- monoclinic Al2 S1 Se2 (Cm): LDA (remark: doubtful: it includes the strain energy of another functional's geometry) formation energy -0.91 eV per atom